r²SCAN with HSE06 band edges gives W on Ta's site in CaBi2Ta2O9 [Cmc21] an unpaired-spin count for q = +1 of 0.00, an unpaired-spin count for q = 0 of 1 and an unpaired-spin count for q = -1 of 0.00.